DFT results

Mg2Fe3In (R-3m, No. 166) was studied in PBEsol, where its C44 equals 54.94 GPa, its Poisson's ratio (Voigt–Reuss–Hill average) equals 0.284, its isotropic aggregate VP equals 5.224 km s⁻¹, its polycrystalline transverse sound velocity equals 2.867 km s⁻¹ and its θD from the mean sound velocity equals 381.2 K.
Within SevenNet-l3i5 (machine-learned potential), FePt8 (I4/mmm, No. 139) is found to have a C44 of 91.08 GPa, a Poisson's ratio (Voigt–Reuss–Hill average) of 0.399, an isotropic aggregate VP of 4.348 km s⁻¹, a polycrystalline transverse sound velocity of 1.784 km s⁻¹ and a θD from the mean sound velocity of 243.7 K.
Within PBEsol, Cd3ZnS2Te2 (R3m) is found to have a C44 of 13.85 GPa, a Poisson's ratio (Voigt–Reuss–Hill average) of 0.350, an isotropic aggregate VP of 3.708 km s⁻¹, a polycrystalline transverse sound velocity of 1.781 km s⁻¹ and a θD from the mean sound velocity of 197.1 K.
TaCr3Al2C2 (P3m1, No. 156) was studied in SevenNet-l3i5 (machine-learned potential), where its C44 equals 66.73 GPa, its Poisson's ratio (Voigt–Reuss–Hill average) equals 0.326, its isotropic aggregate VP equals 6.032 km s⁻¹, its polycrystalline transverse sound velocity equals 3.065 km s⁻¹ and its θD from the mean sound velocity equals 444.9 K.
Within PET-OMat-S (machine-learned potential), Fe3Al3Si (R-3m, No. 166) is found to have a C44 of 90.97 GPa, a Poisson's ratio (Voigt–Reuss–Hill average) of 0.251, an isotropic aggregate VP of 7.660 km s⁻¹, a polycrystalline transverse sound velocity of 4.416 km s⁻¹ and a θD from the mean sound velocity of 626.4 K.
Within PET-OMat-S (machine-learned potential), Rh3Co (P6_3/mmc, No. 194) is found to have a C44 of 76.50 GPa, a Poisson's ratio (Voigt–Reuss–Hill average) of 0.307, an isotropic aggregate VP of 5.495 km s⁻¹, a polycrystalline transverse sound velocity of 2.899 km s⁻¹ and a θD from the mean sound velocity of 405.8 K.
Sc2PtCu2 (I4/mmm) was studied in MACE-MPA-0 (machine-learned potential), where its C44 equals 49.22 GPa, its Poisson's ratio (Voigt–Reuss–Hill average) equals 0.341, its isotropic aggregate VP equals 4.466 km s⁻¹, its polycrystalline transverse sound velocity equals 2.193 km s⁻¹ and its θD from the mean sound velocity equals 288.3 K.
Mo5Pt4Mn (P4/mmm, No. 123) was studied in MACE-MPA-0 (machine-learned potential), where its C44 equals 131.8 GPa, its Poisson's ratio (Voigt–Reuss–Hill average) equals 0.314, its isotropic aggregate VP equals 5.279 km s⁻¹, its polycrystalline transverse sound velocity equals 2.751 km s⁻¹ and its θD from the mean sound velocity equals 372.6 K.